Computed values

We ran r2SCAN+rVV10 with HSE06 band edges on V(Cd) in Ag2CdGeTe3Se (Cm) and found that its (0/−) charge transition level above the VBM is 0.13 eV, its (0/−) charge transition level below the CBM is 0.51 eV, its (−/2−) charge transition level above the VBM is 0.17 eV and its (−/2−) charge transition level below the CBM is 0.47 eV.
We ran r2SCAN+rVV10 with HSE06 band edges on Li on Cd's site in CsYCdSe3 (Cmcm) (remark: further charges may be stable) and found that its full width at half maximum of the emission band at 300 K for electron capture at charge 0 is 0.51 eV.